Calculated properties

Calculations on GeSi9 (space group R3m) with PBEsol yield an E$_{f}$ of 0.0 eV per atom. With PBE, we obtain for a (100) slab of orthorhombic TiW intermetallic (space group Cmmm, #65) (t$_{film}$ = 11.0 Å) a density of electronic states g(E) within roughly 0.2 eV on either side of the Fermi level of 1.275 states/eV per atom. With PBEsol, we obtain for Te$_{\mathrm{Sb}}$ in CuPt-ordered In$_{2}$AsSb (1 out of 7) a density of electronic states g(E) within roughly 0.4 eV on either side of the Fermi level of 0.116 states/eV per atom. Calculations on the (11-20) surface of CoPd (space group R-3m) (6.7 Å film) with MEAM (force field) yield an E$_{surf}$ of 2.0 J m⁻².